DFT results

With DFT (PBEsol), we obtain for LaLuO3 in P3m1 (+1% biaxial strain in the (0001) plane) a lowest optical phonon at the zone centre (negative if imaginary) of 99.07 cm⁻¹, a mean electronic relative permittivity of 4.785, a long-wavelength refractive index (mean over directions) of 2.188 and a birefringence (extraordinary less ordinary index) of -0.027.
With PBE+D3, we obtain for hexagonal cadmium telluride a lowest optical phonon at the zone centre (negative if imaginary) of 14.45 cm⁻¹.
With MACE-MPA-0 (machine-learned potential), we obtain for Ba2LaCu2InO7 in Pmm2 a lowest optical phonon at the zone centre (negative if imaginary) of 56.08 cm⁻¹.
Calculations on Al2PSb in R3m ((11-20)-plane biaxial strain: -2.4%, cell clamped out of plane) with DFT (PBEsol) yield a lowest optical phonon at the zone centre (negative if imaginary) of 57.83 cm⁻¹.
With PET-OMAD-S (machine-learned potential), we obtain for hafnium ditelluride in Fd-3m a lowest optical phonon at the zone centre (negative if imaginary) of 51.86 cm⁻¹.
Calculations on Ga2AlSbAs2 in P3m1 with PET-OMAD-S (machine-learned potential) yield a lowest optical phonon at the zone centre (negative if imaginary) of 50.29 cm⁻¹.
Calculations on Ga7AlAs8 in P-4m2 with DFT (PBEsol) yield a lowest optical phonon at the zone centre (negative if imaginary) of 42.12 cm⁻¹.
Calculations on Sc5Al3N8 in P2/m (54% unlike-species pairs, Pm ordering) with MACE-MPA-0 (machine-learned potential) yield a lowest optical phonon at the zone centre (negative if imaginary) of -114.8 cm⁻¹.
Calculations on YAlN2 in P-6m2 with DFT (PBEsol) yield a lowest optical phonon at the zone centre (negative if imaginary) of -350.6 cm⁻¹.
With DFT (PBE), we obtain for hcp Cd in P63/mmc (+2.25% uniaxial strain along [11-20], other dimensions held) a lowest optical phonon at the zone centre (negative if imaginary) of 41.47 cm⁻¹.
With MACE-MPA-0 (machine-learned potential), we obtain for KLaZrO4 in P4/nmm a lowest optical phonon at the zone centre (negative if imaginary) of 36.38 cm⁻¹.
With DFT (PBE), we obtain for Na2NiO2 in I4/mmm a lowest optical phonon at the zone centre (negative if imaginary) of 112.3 cm⁻¹.
With DFT (PBE), we obtain for GaAlP2 in P-4m2 ((001) in-plane biaxial strain of +1%) a lowest optical phonon at the zone centre (negative if imaginary) of 125.1 cm⁻¹, a mean electronic relative permittivity of 9.415 and a long-wavelength refractive index (mean over directions) of 3.068.
Calculations on β-quartz germanium dioxide in P6222 with DFT (PBE) yield a lowest optical phonon at the zone centre (negative if imaginary) of -108.4 cm⁻¹.
With PET-MAD-S 1.6 (machine-learned potential), we obtain for BaCu2S2 in I4/mmm a lowest optical phonon at the zone centre (negative if imaginary) of 75.20 cm⁻¹.
With CHGNet 0.3.0 (machine-learned potential), we obtain for MoSi2-type Cr2Al a lowest optical phonon at the zone centre (negative if imaginary) of 174.6 cm⁻¹.